{"formula": "BaMgZn2Ga", "sg": "Imm2", "xc": "r²SCAN", "4p-projected electron count per Ga site in the occupied bands": 3.6, "normalized first moment of the occupied Ga 4p projected density of states about EF [eV]": -1.65}